With the Boltzmann equation for a metal (r2SCAN, scaled by Ziman's formula, with PBEsol's spin-orbit correction), we obtain for BSnTi2 (space group P63/mmc, no. 194) (spin-orbit: if heavy) a phonon contribution to the resistivity at 77 K from Ziman's formula with the r2SCAN functional and any spin-orbit coupling (SOC) correction of 1.49 μΩ-cm.